Simulation summary

With MS1, we obtain for the Ga_Ti defect in Cr3Si-type Ti3Pt (1 in 24) (remark: doubtful: it includes the strain energy of another functional's geometry) an energy of substitution of -0.08 eV.